Simulation summary

rhombohedral InAl3As4 (No. 160); HSE06; theoretical smallest valence-to-conduction band separation at the same k-point 1.83 eV; theoretical band gap with SOC 1.53 eV
orthorhombic CaTi2O5 (No. 63); r2SCAN; theoretical smallest valence-to-conduction band separation at the same k-point 2.94 eV
ZnGa2SiSb4 (I-42m); HSE06+D3; theoretical smallest valence-to-conduction band separation at the same k-point 1.29 eV; theoretical band gap with SOC 0.87 eV; ρ 5.54 g/cm3; ΔE vs. competing phases 32 meV per atom
Cu2NiV2O8 (P21/c); HSE06; theoretical smallest valence-to-conduction band separation at the same k-point 3.34 eV
BeGe4O9 (C2/m); HSE06; theoretical smallest valence-to-conduction band separation at the same k-point 4.35 eV; theoretical band gap with SOC 4.33 eV; ρ 5.73 g/cm3; ΔE vs. competing phases 19 meV per atom
Rb6PdGe2S8 (P-1); HSE06; theoretical smallest valence-to-conduction band separation at the same k-point 3.00 eV; theoretical band gap with SOC 3.00 eV
orthorhombic Mg3BiSb5 (No. 24); HSE06; theoretical smallest valence-to-conduction band separation at the same k-point 1.22 eV
monoclinic Ba3Si4P6 (No. 11); r2SCAN+rVV10; theoretical smallest valence-to-conduction band separation at the same k-point 0.64 eV
LaGeSbO6 (P312); r2SCAN; theoretical smallest valence-to-conduction band separation at the same k-point 4.67 eV
tetragonal Tl4BaTe3 (No. 130); r2SCAN+rVV10; theoretical smallest valence-to-conduction band separation at the same k-point 0.96 eV
Sr2AlTaO6 (P63mc); HSE06; theoretical smallest valence-to-conduction band separation at the same k-point 5.08 eV; theoretical band gap with SOC 5.05 eV; ρ 6.28 g/cm3; ΔE vs. competing phases 88 meV per atom
tetragonal Ag2ZnGeTe4 (No. 82); HSE06; theoretical smallest valence-to-conduction band separation at the same k-point 0.86 eV
RuAsSe (P21/c); HSE06; theoretical smallest valence-to-conduction band separation at the same k-point 1.60 eV
Cs3Rb6Tl3Re12Te29Se (R3); HSE06; theoretical smallest valence-to-conduction band separation at the same k-point 1.65 eV
orthorhombic Lu4HfGe2O12 (No. 59); HSE06; theoretical smallest valence-to-conduction band separation at the same k-point 5.98 eV; theoretical band gap with SOC 5.93 eV; ρ 9.06 g/cm3; ΔE vs. competing phases 7 meV per atom
Bi2Ti2O7 (Cc); r2SCANh; theoretical smallest valence-to-conduction band separation at the same k-point 3.67 eV; theoretical band gap with SOC 3.49 eV; ρ 7.33 g/cm3; ΔE vs. competing phases 20 meV per atom; vs measured: Bi2Ti2O7 (Fd-3m): band gap 2.9 eV (powder), band gap 3.0 eV